* W2TiMoSe8 (Pmm2): rVV10 calculated band gap 0.00 eV
* Cs2KCo3Se6 (C2/m), +1.2% biaxial strain in the (100) plane: evGW0@r2SCAN calculated band gap 1.70 eV
* 3R-WS2 (R3m), +2.4% uniaxial strain along [1-100], other dimensions held: rev-vdW-DF2 calculated band gap 0.98 eV; vs experiment: unstrained WS2 (3R, R3m): optical gap = 2.07 eV
* Bi3InO (Pm-3m): hybrid DFT (HSE06) calculated band gap 0.00 eV
* TlInS (Cmcm), on the lattice of KInS: hybrid DFT (HSE06) calculated band gap 0.00 eV
* MgO (P42/mnm): hybrid DFT (HSE06) calculated band gap 5.12 eV; vs experiment: MgO (phase not stated): band gap = 7.8 eV (bulk value, approximate)
* BeHgZnSe3 (Imm2), on the lattice of BeHgZnS3: DFT (PBEsol) calculated band gap 1.09 eV
* tetragonal Pt2Si, +3.6% shear strain between [110] and [001]: HISS calculated band gap 0.00 eV